Calculated properties

compound	symmetry	theory	remark	ΔE$_f$ [eV per atom]
RbKCd2F6	Fm-3m	DFT-PBEsol	-	-2.4
InGaP2	Pmc21	PBE+D3(BJ)+SOC	doubtful: it includes the strain energy of another functional's geometry	-0.3